Calculated properties

GAM gives Ti3Co4 [I4/mmm] a net magnetization of 0.76 μ_B/atom.

DFT-r2SCAN predicts that V₄Fe₇RhSi₄ [P4̄3m] (on the lattice of Mn4Fe7RhSi4) (remark: doubtful) has a net magnetization of 0.29 μ_B/atom.

SCAN+rVV10 gives GdVO₄ [P2/c] (on the lattice of GdTaO4) a net magnetization of 1.17 μ_B/atom.

DFT-HSE06 gives Co₄PtPd₂Ni₃ [P4mm] (at 10 GPa) (remark: doubtful: the run may have ended in a false, metastable or unconverged electronic or spin state) a net magnetization of 1.09 μ_B/atom.

MS-B86bl gives CoNi₂Hg [P4/mmm] (on the lattice of CoNi2Zn) a net magnetization of 0.69 μ_B/atom.

PBEsol+SOC predicts that BaEu₂Cu₆Al₃ [C2/m] has a net magnetization of 1.16 μ_B/atom.

DFT-PBEsol predicts that La3Fe2Ge4 [C2/m] (+3.6% shear strain between [100] and [010]) has a net magnetization of 0.08 μ_B/atom.

PBEsol+SOC predicts that HfFeAs [P6̄2m] (remark: not the ground state) has a net magnetization of 0.35 μ_B/atom.